Computed values

Formula & Space group & System & Functional & Energy relative to the unstrained cell [meV/atom] & Uniaxial stress, positive in tension [GPa] \\
\hline
strontium peroxide & Immm & -1% [100] uniaxial strain & r2SCAN & 0.411 & -0.833 \\